Computed values

According to r²SCAN+rVV10, BiLaNi(110) surface [F-43m] (11.7 Å film) has a surface energy of 1.14 J/m².
At the PBEsol level, the (10-10) surface of GdAuSn [P63mc] (12.1 Å film) shows a surface energy of 1.43 J/m².
At the r²SCAN+SOC level, PdSi₂Ti₂(100) surface [P4/mbm] (12.4 Å film) (remark: doubtful: it includes the strain energy of another functional's geometry) shows a surface energy of 2.15 J/m².
At the r2SCAN level, Cu₂GaInSe₂Te₂(100) surface [C2] (14.7 Å film) shows a surface energy of 0.63 J/m².
According to HSE12s, Al₂Ga₃N₂P₃(100) surface [I-4m2] (7.2 Å film) (remark: doubtful: it includes the strain energy of another functional's geometry) has a surface energy of 0.83 J/m².
According to HSE06, Au₃Hf₂(100) surface [P4/nmm] (7.0 Å film) (remark: doubtful: it includes the strain energy of another functional's geometry) has a surface energy of 2.03 J/m².
According to vdW-DF3-opt2, the (11-20) surface of LiGeBiTe3 [P3m1] (8.5 Å film) (remark: doubtful: it includes the strain energy of another functional's geometry) has a surface energy of 0.42 J/m².
At the PET-OMat-S (machine-learned potential) level, ordered CdSe₀.₄Te₀.₆(100) surface [Imm2] (9.0 Å film) shows a surface energy of 0.20 J/m².
At the PBEsol level, CeMg(110) surface [Pm-3m] (16.0 Å film) shows a surface energy of 1.00 J/m².
According to PBEsol, Ge₄Ti₆Zr(0001) surface [R-3m] (21.1 Å film) has a surface energy of 1.89 J/m².
At the r2SCAN level, Ag₂AlY₃(10-10) surface [P-3m1] (4.4 Å film) shows a surface energy of 1.16 J/m².
At the PBEsol level, samarium oxyfluoride(010) surface [Pnma] (5.6 Å film) shows a surface energy of 1.02 J/m².
At the r2SCAN level, Ni₃Pt₂Sn₄(11-20) surface [P3m1] (4.2 Å film) shows a surface energy of 1.11 J/m².
At the r2SCAN level, GaRh₅Y₆(001) surface [Immm] (7.2 Å film) shows a surface energy of 1.34 J/m².
At the vdW-DF-cx level, MoRu(100) surface [C2] (7.0 Å film) (remark: doubtful: it includes the strain energy of another functional's geometry) shows a surface energy of 3.35 J/m².
According to PBEsol, AcF₆Ga(11-20) surface [R-3m] (7.1 Å film) has a surface energy of 0.28 J/m².
According to LDA+U, LiNbO3-type LiO₃U(11-20) surface (10.8 Å film) (remark: doubtful: it includes the strain energy of another functional's geometry) has a surface energy of 1.25 J/m².
At the TM level, NiSi₂Sr(10-10) surface [R-3m] (4.5 Å film) (remark: doubtful: it includes the strain energy of another functional's geometry) shows a surface energy of 1.33 J/m².
At the PBEsol level, the (10-10) surface of LaPtPdIn [P63mc] (4.0 Å film) shows a surface energy of 1.43 J/m².
At the LDA level, Ca₂GeSiZn₂(11-20) surface [P-6m2] (8.4 Å film) (remark: doubtful: it includes the strain energy of another functional's geometry) shows a surface energy of 1.22 J/m².
According to EAM (force field), AgAu₂(001) surface [I4/mmm] (6.1 Å film) has a surface energy of 1.32 J/m².
According to PBEsol, silver gallium telluride(010) surface [P2₁/c] (4.1 Å film) has a surface energy of 0.26 J/m².
According to MACE-MPA-0 (machine-learned potential), In₅ScTi₄(110) surface [P4/mmm] (8.5 Å film) has a surface energy of 1.09 J/m².
According to HSE06, CuLaMg(10-10) surface [P-62m] (13.2 Å film) (remark: doubtful: it includes the strain energy of another functional's geometry) has a surface energy of 1.06 J/m².